First-principles data

## Pd8Ga2Sn (space group Immm)
r²SCAN results
palladium 4d density of states at the Fermi energy per eV per palladium atom: 0.23
gallium 4s density of states at the Fermi energy per eV per gallium atom: 0.073
gallium 4p density of states at the Fermi energy per eV per gallium atom: 0.32
tin 5s density of states at the Fermi energy per eV per tin atom: 0.092
tin 5p density of states at the Fermi energy per eV per tin atom: 0.32

## FeNiRhV (space group #47)
r²SCAN results
colour parameter L*: 86
CIE a*: -1
CIELAB b*: 0.00
chroma C*: 1

## TlWBr3Cl3 (space group Cm)
r2SCAN+U+rVV10 results
NN W–Cl separation: 2.31 angstrom
NN W–Br separation: 2.45 angstrom
NN Tl–Cl separation: 3.35 angstrom

## neltnerite (CaMn6O12Si)
r2SCAN+U results
Curie temp.: 191 K
mean-field critical temperature: 275 K
Weiss temperature: 273 K
magnon bandwidth W: 61 meV
Dsw: 60 meV Å²
magnetic exchange stiffness (Aex): 2.7 pJ/m

## Ga2SnSr5 (space group #140)
r²SCAN results
average volume per atom: 36 Å3/atom

## Pd2RhTe2 (space group #72)
r²SCAN results
ε2^inter(3 eV): 12
ε2^inter(5 eV): 6.4

## GaO6Rh2 (space group #136)
r²SCAN results
calculated band gap: 0.0 eV

## O6Sr2TiZr (space group #99)
r²SCAN results
mean atoms-in-molecules (AIM) basin volume for Sr: 16.6 Å³
mean atoms-in-molecules (AIM) basin volume for Zr: 9.6 Å³
mean atoms-in-molecules (AIM) basin volume for Ti: 6.9 Å³
mean atoms-in-molecules (AIM) basin volume for O: 13.7 Å³